Simulation summary

Compound  Space group  Theory  Y-site V_zz [×10²¹ V/m²]  (V_xx − V_yy)/V_zz at the Y site  Co-site V_zz [×10²¹ V/m²]  (V_xx − V_yy)/V_zz at the Co site  Co quadrupolar coupling magnitude [MHz]  Highest-frequency Co NQR line [MHz]
orthorhombic YCoNi  No. 74  r²SCAN  1.67  0.98  -2.28  0.73  23.2  4.68